{"compound": "CsTlIn2I4", "space_group": "P2/m, monoclinic", "method": "AM05", "average volume per atom [Å³/atom]": 46.3}
{"compound": "SrMn2C2", "space_group": "I4/mmm, tetragonal", "method": "HSE06", "density of states N(E) averaged over approximately E_F ± 0.2 eV [states/eV per atom]": 0.197, "spin polarization around the Fermi energy [%]": -36.16, "isotropic shear modulus μ (Hill approximation) [GPa]": 61.13, "VRH Young's modulus [GPa]": 156.2, "c11 [GPa]": 286.0, "c12 [GPa]": 72.88}
{"compound": "Ba2GeSe4", "space_group": "Ama2, orthorhombic", "system": "(001) biaxial strain, ε = -2.4%", "method": "r2SCAN", "lowest optical-branch frequency at the BZ center (negative for an imaginary mode) [cm-1]": 32.81, "mean high-frequency relative permittivity": 5.402, "static refractive index n(0) averaged over directions": 2.324}
{"compound": "Y3Ru2In", "space_group": "P4/mmm, tetragonal", "system": "+2% biaxial strain in (110), no Poisson relaxation", "method": "r2SCAN", "lowest optical-branch frequency at the BZ center (negative for an imaginary mode) [cm-1]": 58.69}
{"compound": "Cd3Hg2Se4Te", "space_group": "Cm", "method": "MACE-MPA-0 (machine-learned potential)", "average volume per atom [Å³/atom]": 31.8}
{"compound": "ScInAl2N4", "space_group": "P-4m2, tetragonal", "system": "(100) biaxial strain, ε = +2.4%", "method": "r2SCAN", "strain energy E_s [meV per atom]": 15.38, "mean biaxial stress (tension positive) [GPa]": 8.149}
{"compound": "Ga4BAs5", "space_group": "R3m, rhombohedral", "system": "uniaxial ε_[11-20] = +1%, ε_⊥ = 0", "method": "r2SCAN", "lowest optical-branch frequency at the BZ center (negative for an imaginary mode) [cm-1]": 49.04}
{"compound": "Ca2Ni", "space_group": "I4/mcm, tetragonal", "method": "HISS+SOC", "calculated band gap [eV]": 0.00}